First-principles data

Ba3Sb2P4 (space group C2/c) by SevenNet-0 (machine-learned potential) (remark: doubtful: it relaxed to a cell whose proportions differ from the given one's by over 8%) => wavenumber of the lowest-lying optical phonon at the Brillouin zone centre (negative if imaginary) 24.30 1/cm
KPbF3 (space group Pm-3m) by PBEsol+D3 => wavenumber of the lowest-lying optical phonon at the Brillouin zone centre (negative if imaginary) -137.0 1/cm
MgCrCo2B4 (space group Pmmm) by SevenNet-0 (machine-learned potential) => wavenumber of the lowest-lying optical phonon at the Brillouin zone centre (negative if imaginary) 125.9 1/cm
Ti4InPbN2 (space group P-6m2) by PET-MAD-S 1.6 (machine-learned potential) => wavenumber of the lowest-lying optical phonon at the Brillouin zone centre (negative if imaginary) 47.08 1/cm
NaCdBr3 (space group R-3) by r2SCAN => wavenumber of the lowest-lying optical phonon at the Brillouin zone centre (negative if imaginary) 49.92 1/cm
KO3Br (space group P21/m), on the lattice of KO3Cl by PBEsol => wavenumber of the lowest-lying optical phonon at the Brillouin zone centre (negative if imaginary) 45.02 1/cm, average high-frequency dielectric constant 2.709, n_∞ (orientational average) 1.646; vs expt.: unstrained KO3Br (trigonal, R3m): refractive index 1.599 (at 589 nm, along c)
TaHg3 (space group P-6m2) by HSE06 => wavenumber of the lowest-lying optical phonon at the Brillouin zone centre (negative if imaginary) 22.30 1/cm
In2TiF6 (space group P-3m1) by PET-MAD-S 1.6 (machine-learned potential) => wavenumber of the lowest-lying optical phonon at the Brillouin zone centre (negative if imaginary) 30.15 1/cm
VMoPd8 (space group P4/m) by SevenNet-0 (machine-learned potential) => wavenumber of the lowest-lying optical phonon at the Brillouin zone centre (negative if imaginary) 51.51 1/cm
NbMnRuGa (space group F-43m) by MACE-MPA-0 (machine-learned potential) => wavenumber of the lowest-lying optical phonon at the Brillouin zone centre (negative if imaginary) 207.5 1/cm
RuCuO3 (space group R-3) by PBEsol => wavenumber of the lowest-lying optical phonon at the Brillouin zone centre (negative if imaginary) -165.4 1/cm
SbCl5 (space group P21/c), at 1 GPa by rVV10 => wavenumber of the lowest-lying optical phonon at the Brillouin zone centre (negative if imaginary) 26.11 1/cm
ZnFe3S4 (space group P-43m) by MACE-MPA-0 (machine-learned potential) (remark: not the ground state) => wavenumber of the lowest-lying optical phonon at the Brillouin zone centre (negative if imaginary) 82.51 1/cm
UNiSb (space group P63/mmc) by PBEsol (remark: doubtful: this method may have relaxed the cell to another structure than the given one) => wavenumber of the lowest-lying optical phonon at the Brillouin zone centre (negative if imaginary) 63.09 1/cm
ordered In0.5Al2.5As2Bi (space group P3m1) by PET-OMAD-S (machine-learned potential) => wavenumber of the lowest-lying optical phonon at the Brillouin zone centre (negative if imaginary) 20.59 1/cm
KGaS2 (space group I-42d) by PET-OMAD-S (machine-learned potential) => wavenumber of the lowest-lying optical phonon at the Brillouin zone centre (negative if imaginary) 62.42 1/cm
SmMgPO (space group R-3m) by MACE-MPA-0 (machine-learned potential) => wavenumber of the lowest-lying optical phonon at the Brillouin zone centre (negative if imaginary) 89.80 1/cm
ordered In0.6Al0.4P0.2Sb0.8 (space group Cm) by PET-OMat-S+D3(BJ) (machine-learned potential) => wavenumber of the lowest-lying optical phonon at the Brillouin zone centre (negative if imaginary) 33.09 1/cm
CrMn2AuN (space group P4/mmm) by PET-OMat-S (machine-learned potential) => wavenumber of the lowest-lying optical phonon at the Brillouin zone centre (negative if imaginary) 139.8 1/cm
Ta5Mo (space group Cmmm) by EAM (force field) => wavenumber of the lowest-lying optical phonon at the Brillouin zone centre (negative if imaginary) 69.77 1/cm
ordered YSc0.5In0.5N2 (space group C2/m) by PET-OMat-S+D3(BJ) (machine-learned potential) => wavenumber of the lowest-lying optical phonon at the Brillouin zone centre (negative if imaginary) 113.4 1/cm
Ru6PtNi2 (space group P-3m1) by PET-OMat-S (machine-learned potential) => wavenumber of the lowest-lying optical phonon at the Brillouin zone centre (negative if imaginary) 45.37 1/cm
Fe3MnPtNi7 (space group Pmmm) by SevenNet-0 (machine-learned potential) => wavenumber of the lowest-lying optical phonon at the Brillouin zone centre (negative if imaginary) 43.73 1/cm
H4PbAsCl3 (space group R3) by PBEsol => wavenumber of the lowest-lying optical phonon at the Brillouin zone centre (negative if imaginary) -113.8 1/cm